Computed values

## CaMn₂O₈ (calcium manganese oxide) [P-3m1, trigonal]
r2SCAN+U results
cell volume per atom: 15 Å^3/atom

## LuPtSi (lutetium platinum silicide) [Pnma, orthorhombic]
PBE results
formation energy per atom: -1.2 eV/atom

## NaMnCrF₆ (sodium manganese chromium fluoride) [R-3, rhombohedral]
PBE results
magnetic moment per atom: 0.0 Bohr magnetons per atom
measured: NaMnCrF6 (phase not stated): saturation moment per atom = 0.67 μB (4.2 K)

## Ta₂VPN [Cmcm, orthorhombic]
r²SCAN results
largest atom-resolved magnetic moment: 0.80 μB
saturation magnetisation μ_0M_s: 0.00 T
absolute value of the spin polarization at EF: 0.0 %
FM stabilisation energy against the most favourable competing order: -19.1 meV per magnetic atom

## Li₅BO₄ [Pmmn, orthorhombic]
r²SCAN results
crystal density: 2.29 g cm⁻³
formation energy with respect to competing phases: 50 meV per atom
cohesion energy: 4.78 eV/atom

## Sr3Sn5 [P-62m]
r²SCAN results
formation energy per atom: -0.6 eV/atom

## CrV₂O₄(O₂) [Pc, monoclinic]
r2SCAN+U results
largest atom-resolved magnetic moment: 2.34 μB
saturation magnetisation μ_0M_s: 0.00 T
FM stabilisation energy against the most favourable competing order: -14 meV per magnetic atom

## RbLi2CuS2 [I4/mmm]
r2SCAN+rVV10 results
magnetic moment per atom: 0.0 Bohr magnetons per atom

## BeCr2S4 [Pnma]
r²SCAN results
crystal density: 3.46 g cm⁻³
formation energy with respect to competing phases: 8 meV per atom
cohesion energy: 4.32 eV/atom

## Zr₂SnS₆ (zirconium tin sulfide) [P-31m, trigonal]
r2SCAN+rVV10 results
magnetic moment per atom: 0.0 Bohr magnetons per atom

## BaMnN2 [I-42d]
r²SCAN results
remark: the magnetic order is undecided
magnetic moment per atom: 0.8 Bohr magnetons per atom

## EuRhC₂ (europium rhodium carbide) [Amm2, orthorhombic]
r²SCAN results
cell volume per atom: 15 Å^3/atom

## V₂As (vanadium arsenide) [I4/mmm, tetragonal]
r²SCAN results
largest atom-resolved magnetic moment: 1.61 μB
saturation magnetisation μ_0M_s: 0.00 T
absolute value of the spin polarization at EF: 0.0 %
FM stabilisation energy against the most favourable competing order: -36.7 meV per magnetic atom

## Co₃Mo₂Br₁₂ (cobalt molybdenum bromide) [P31m, trigonal]
r2SCAN+U+rVV10 results
formation energy per atom: -0.8 eV/atom

## Ni₂TiO₄ (nickel titanium oxide) [I4/mmm, tetragonal]
r2SCAN+U results
calculated band gap: 1.9 eV

## CaNpIr3In [P-3m1]
r²SCAN results
largest atom-resolved magnetic moment: 3.58 μB
saturation magnetisation μ_0M_s: 0.37 T
absolute value of the spin polarization at EF: 17 %
FM stabilisation energy against the most favourable competing order: 4.4 meV per magnetic atom